{"formula": "CrKS4Zr", "sg": "P2/m", "xc": "r2SCAN+rVV10", "ΔE_f [eV per atom]": -1.53}
{"formula": "PbS8Zr4", "sg": "R-3m", "xc": "DFT-r2SCAN", "ΔE_f [eV per atom]": -1.63}
{"formula": "Al2C3N6 (01-12) surface", "sg": "R-3c", "xc": "r2SCAN+rVV10", "electron affinity E_ea calculated with a semilocal XC functional [eV]": 3.70, "semilocal IP [eV]": 7.09}
{"formula": "CaOSZn", "sg": "P63mc", "case": "Cu_Zn center", "xc": "the study of a defect (r2SCAN, along one configuration coordinate)", "full width at half maximum of the defect emission at 300 K [eV]": 0.44, "defect electron-phonon coupling strength (Huang-Rhys S)": 11.3}
{"formula": "Ho5Tl3 (10-10) surface", "sg": "P63/mcm", "xc": "DFT-r2SCAN", "γ_surf [J m⁻²]": 1.12}
{"formula": "AlHfZn2 (112) surface", "sg": "P4/mmm", "xc": "DFT-PBEsol", "γ_surf [J m⁻²]": 2.03}
{"formula": "O8SnTi3", "sg": "P2/m", "xc": "DFT-HSE06", "calculated minimum vertical gap between the valence and conduction bands [eV]": 3.50, "D_calc [g/cm^3]": 5.04, "signed distance to the hull of all other phases (positive above) [meV/atom]": 39}
{"formula": "BeTe4Zn3 (102) surface", "sg": "I-42m", "xc": "DFT-r2SCAN", "remark": "on (102), next to Be and Te", "r2SCAN E_act for surface dissociation of H2 (gas-phase initial state) [eV]": 1.205, "transition-state energy E_TS for dissociative adsorption of H2 (r²SCAN) [eV]": 1.20, "r2SCAN energy of H2 fragments coadsorbed on neighboring sites [eV]": 1.19}
{"formula": "NaSe6Sn3", "sg": "P21/m", "xc": "DFT-r2SCAN", "D_calc [g/cm^3]": 5.19, "signed distance to the hull of all other phases (positive above) [meV/atom]": 55, "cohesive energy per atom [eV per atom]": 3.13, "DOS(E_F) [per eV per atom]": 0.28}
{"formula": "A-type Dy2O3", "case": "Cu_i center", "xc": "r2SCAN, against HSE06's band edges", "remark": "4f levels left out", "donor level below the CBM [eV]": 1.11, "acceptor charge transition level referenced to the VBM [eV]": 4.64, "depth ΔE of the deepest defect level from the closer of E_c and E_v [eV]": 1.50}
{"formula": "Bi3SbS6", "sg": "P21/m", "xc": "DFT-HSE06", "calculated energy gap [eV]": 2.02}
{"formula": "Ag2GeMgO4", "sg": "I-4", "xc": "HISS", "HISS-predicted energy gap [eV]": 2.84, "calculated excess of the smallest direct bandgap over the fundamental bandgap at the HISS level [eV]": 0.22}
{"formula": "cubic perovskite BaNbO3", "sg": "Pm-3m", "xc": "DFT-r2SCAN", "phonon-limited resistivity at 300 K along the most conductive direction (r2SCAN) [μΩ-cm]": 9.94, "ratio of the largest to the smallest principal resistivity calculated with r2SCAN": 1.00, "r2SCAN electron-phonon resistivity at 77 K in the Ziman approximation [μΩ-cm]": 0.51, "phonon-limited temperature coefficient of resistivity α (r2SCAN, 300 K) [% per K]": 0.504, "Drude relaxation time at 300 K (r2SCAN) [fs]": 22.6, "plasma energy ħω_p (r2SCAN) [eV]": 4.67}
{"formula": "AuPd3Sn2", "sg": "P-3m1", "xc": "DFT-r2SCAN", "modulus of rigidity [GPa]": 21, "Young's modulus [GPa]": 60}
{"formula": "Ge4In2Ir4Sr", "sg": "I-42m", "xc": "DFT-r2SCAN", "D_calc [g/cm^3]": 10.81, "signed distance to the hull of all other phases (positive above) [meV/atom]": -55, "cohesive energy per atom [eV per atom]": 5.15}
{"formula": "ordered CdSe0.5S0.5", "sg": "P-4m2", "xc": "DFT-r2SCAN", "D_calc [g/cm^3]": 5.16, "signed distance to the hull of all other phases (positive above) [meV/atom]": 7, "cohesive energy per atom [eV per atom]": 2.68}
{"formula": "BaPd3Zn2 (10-11) surface", "sg": "P6/mmm", "xc": "DFT-r2SCAN", "vacuum work function [eV]": 3.63}
{"formula": "antiferroelectric O3PbZr", "case": "H_i center", "xc": "DFT-r2SCAN", "remark": "may include the filling of a band", "E_bind (single H interstitial) [eV]": -2.00}
{"formula": "Nb2GeC MAX phase", "sg": "P63/mmc", "xc": "DFT-PBEsol", "bulk elastic modulus [GPa]": 208}
{"formula": "CNY4", "sg": "R-3m", "xc": "DFT-r2SCAN", "modulus of rigidity [GPa]": 30, "Young's modulus [GPa]": 80}
{"formula": "RhRu6Ta5", "sg": "Immm", "case": "Pb at infinite dilution", "xc": "DFT-r2SCAN", "solution enthalpy ΔH_sol of lead [eV]": 0.99, "enthalpy of solution of Pb at saturation [eV]": 0.99, "Pb impurity relaxation volume Ω_rel [Å³]": 2.5}
{"formula": "GdNO4", "sg": "Cmme", "xc": "r2SCAN+rVV10", "maximum magnetic moment on an individual atom [μB]": 6.85, "saturation magnetization [T]": 0.00, "energy by which FM order is favored over the best competing order [meV per magnetic atom]": -5}
{"formula": "La6MgSi2", "sg": "Immm", "xc": "DFT-r2SCAN", "D_calc [g/cm^3]": 5.25, "signed distance to the hull of all other phases (positive above) [meV/atom]": 27, "cohesive energy per atom [eV per atom]": 4.25, "DOS(E_F) [per eV per atom]": 0.81}
{"formula": "O6Si2Ti", "sg": "C2/c", "xc": "DFT-r2SCAN", "ΔE_f [eV per atom]": -3.10}
{"formula": "hcp Cu", "sg": "P63/mmc", "case": "(10-11) surface", "measured": "Cu (Fm-3m): work function 4.7 eV (approximate value, photoelectric)", "xc": "r2SCAN+rVV10", "vacuum work function [eV]": 4.70}
{"formula": "Nd3Au3Bi4", "sg": "I-43d", "case": "(211) surface", "xc": "r2SCAN+rVV10", "remark": "may be polar", "γ_surf [J m⁻²]": 1.06}
{"formula": "Cs3Hg7Pd2", "sg": "I4/mmm", "xc": "DFT-r2SCAN", "D_calc [g/cm^3]": 7.77, "signed distance to the hull of all other phases (positive above) [meV/atom]": 12, "cohesive energy per atom [eV per atom]": 1.42, "DOS(E_F) [per eV per atom]": 0.33}
{"formula": "InLiSe2 (010) surface", "sg": "Pna21", "xc": "HSE06, as a correction to r2SCAN+rVV10", "HSE06 ionization potential of the most stable surface [eV]": 6.63, "electron affinity (EA) from the HSE06 hybrid functional [eV]": 3.98}
{"formula": "L12 Pd3Sn (221) surface", "xc": "DFT-PBEsol", "γ_surf [J m⁻²]": 1.59}
{"formula": "L12 MnNi3", "sg": "Pm-3m", "xc": "DFT-r2SCAN", "bulk elastic modulus [GPa]": 190}
{"formula": "InSSc3 (101) surface", "sg": "Pnma", "xc": "r2SCAN+rVV10", "vacuum work function [eV]": 3.42}
{"formula": "Hg3SbSr4 (100) surface", "sg": "I4/mmm", "xc": "DFT-r2SCAN", "vacuum work function [eV]": 2.88}